Calculated properties

DFT-r2SCAN run on Si2GeSn (space group P3m1), (11-20) surface, 6.1 Å film, hydrogen-capped finished: ionization potential = 5.21 eV
PBE+D3(BJ) run on δ-GaSe (space group P6₃mc, #186), freestanding sheet, 4 monolayers finished: ionization potential = 5.24 eV [experiment: GaSe (phase not stated): ionisation energy = 5.4 eV]
DFT-PBEsol run on In₂AlNAs₂ (space group Imm2, #44), (100) slab, 7.7 Å thick layer finished: ionization potential = 4.76 eV
DFT-PBEsol run on InAl₂AsBi₂ (space group Cm, #8), (010) slab, 4.5 Å thick layer finished: ionization potential = 4.69 eV
HSE06@PBE run on CdHgZnTe3 (space group Imm2), (100) surface, 9.0 Å film finished: ionization potential = 5.47 eV
DFT-PBEsol run on BiSb₃Te₃Se₃, freestanding sheet finished: ionization potential = 5.08 eV
DFT-r2SCAN run on wurtzite InN (space group P63mc), (10-10) surface, 12.3 Å film finished: ionization potential = 5.27 eV
DFT-r2SCAN run on monoclinic Ga₂O₃, (100) slab, 6.0 Å thick layer finished: ionization potential = 7.36 eV
DFT-r2SCAN run on periclase (MgO), (110) slab, 16.4 Å thick layer finished: ionization potential = 4.83 eV [experiment: MgO (Fm-3m): ionisation energy = 6.7 eV (MIES)]
DFT-PBEsol run on WZ AlAs, (11-20) slab, 4.0 Å thick layer finished: ionization potential = 5.75 eV [experiment: AlAs (F-43m): ionisation energy = 6 eV]
HSE06@PBE run on AlSb, (110)-oriented film, approx. thickness 9 Å, As instead of the outermost Sb finished: ionization potential = 5.32 eV
DFT-PBEsol run on CdHgZn2S4 (space group P3m1), (11-20) surface, 5.9 Å film finished: ionization potential = 6.02 eV
DFT-PBE run on TiO₂ (space group P3₂21, #154), (10-11) slab, 7.8 Å thick layer finished: ionization potential = 7.87 eV [experiment: TiO2 (anatase, I41/amd): ionisation energy = 7.3 eV (valence band maximum relative to vacuum)]
HSE03 run on Sb₂Se₂Te (space group R-3m, #166), freestanding sheet, 1-layer slab finished: ionization potential = 5.68 eV
HSE06@PBE run on zinc-blende SiGe (space group F-43m), (110) surface, 4.0 Å film, hydrogen-capped finished: ionization potential = 5.42 eV
HSE06@PBE run on Bi₄Sb₂Te₉ (space group C2/m, #12), freestanding sheet, 1-layer slab finished: ionization potential = 5.34 eV
DFT (LDA) run on MoSSe (space group P6₃mc, #186), freestanding sheet, 1-layer slab (remark: doubtful) finished: ionization potential = 5.36 eV
DFT-PBE run on Pb4SnS2Se3 (space group R-3m), (11-20) surface, 6.5 Å film finished: ionization potential = 4.09 eV
DFT-PBEsol run on ZrTiN₂O (space group Cc, #9), (010) slab, 5.4 Å thick layer finished: ionization potential = 5.86 eV
RPBE run on Sn2GeSiO8 (space group Cmm2), (010) surface, 9.6 Å film finished: ionization potential = 6.91 eV
DFT-PBEsol run on Pb4SSe2Te, sheet (remark: doubtful) finished: ionization potential = 4.42 eV
DFT-PBEsol run on alpha-GeTe (space group R3m, #160), (11-20) slab, 6.3 Å thick layer finished: ionization potential = 5.01 eV
DFT-HSE06 run on Ge3SSeTe (space group Cm), (010) surface, 6.0 Å film finished: ionization potential = 5.41 eV
PBE0@PBE run on BiSbTe₃ (space group C2/m, #12), freestanding sheet, 2 monolayers finished: ionization potential = 5.16 eV
DFT-r2SCAN run on ScInO3 (space group R-3), (0001) surface, 14.3 Å film finished: ionization potential = 6.36 eV
HSE06@PBE run on BN (space group Fmm2), sheet, 5 layers finished: ionization potential = 6.67 eV
DFT-HSE06 run on Sn₃SSe₅, freestanding sheet (remark: doubtful) finished: ionization potential = 6.46 eV
PBE+D3(BJ) run on tetradymite-type Sb₂SeTe₂, freestanding sheet, 2 monolayers finished: ionization potential = 4.71 eV
DFT (LDA) run on ε-InSe (space group P-6m2), sheet, 2 layers finished: ionization potential = 5.85 eV
DFT-HSE06 run on CdBr₂, freestanding sheet finished: ionization potential = 8.09 eV
DFT (LDA) run on Cs2SnCl6 (space group Fm-3m), (111) surface, 17.3 Å film finished: ionization potential = 6.94 eV
DFT (LDA) run on GaAl₂As₃ (space group P3m1, #156), (11-20) slab, 10.1 Å thick layer finished: ionization potential = 5.39 eV